{"compound": "tetragonal MgZnSnO4", "space_group": "P4_122, No. 91", "method": "DFT-r2SCAN", "net magnetic moment μ [Bohr magnetons per atom]": 0.00}
{"compound": "tetragonal In2SeS2", "space_group": "I4_1/amd, No. 141", "method": "DFT-r2SCAN", "bulk modulus B_0 [GPa]": 55}
{"compound": "monoclinic MoCrAl3Si", "space_group": "C2, No. 5", "method": "DFT-r2SCAN", "decomposition energy (negative if stable) [meV per atom]": 106, "total density of states (TDOS) at E_F [per eV per atom]": 0.42}
{"compound": "B6P", "space_group": "R-3m", "lab value": "formation enthalpy -129.7 kJ/mol (298 K, from white phosphorus; uncertainty up to 25 kcal/mol; assumed Debye temperature used, vapour equilibrium)", "method": "DFT-r2SCAN", "ΔH_f [eV per atom]": -0.33}
{"compound": "monoclinic CaAlTaO5", "space_group": "P2_1/c, No. 14", "method": "DFT-r2SCAN", "optical dielectric constant": 3.66, "lowest Γ-point optical vibrational wavenumber [cm⁻¹]": 19, "maximum zone-center phonon frequency with LO-TO splitting [cm⁻¹]": 943}
{"compound": "hexagonal VRe2N2", "space_group": "P6_3/mmc, No. 194", "method": "DFT-r2SCAN", "ρ_calc [g/cm³]": 14.61, "decomposition energy (negative if stable) [meV per atom]": -13, "crystal binding energy relative to isolated atoms [eV per atom]": 6.48, "total density of states (TDOS) at E_F [per eV per atom]": 0.26}
{"compound": "La6NpTa17O54", "space_group": "P-1", "method": "DFT-r2SCAN", "cell volume per atom [Å^3/atom]": 13.3}
{"compound": "tetragonal Mg2Ir5BeB2", "space_group": "P4/mbm, No. 127", "system": "(110) surface", "method": "DFT-r2SCAN", "work function [eV]": 4.52}
{"compound": "tetragonal Ac2TeSe2", "space_group": "I-42d, No. 122", "method": "DFT-r2SCAN", "G-modulus [GPa]": 24, "tensile modulus [GPa]": 61}
{"compound": "tetragonal Sc4Te4Se", "space_group": "I4/m, No. 87", "method": "DFT-r2SCAN", "ΔH_f [eV per atom]": -1.49}
{"compound": "orthorhombic calcium thioaluminate", "space_group": "Fddd, No. 70", "method": "r²SCAN+U, at the excited state's structure", "Ce³⁺ 5d-to-CB energy separation ΔE [eV]": 1.43}
{"compound": "yttrium zirconate pyrochlore", "method": "DFT-r2SCAN", "G-modulus [GPa]": 97, "tensile modulus [GPa]": 245}